Compound, Space group, Case, Method, Effective mass of electrons [mₑ]
rhombohedral Rb-K-Mg-Bi compound Rb2K2MgBi2, R-3m, on the lattice of Rb2K2CdBi2, DFT-r2SCAN, 0.18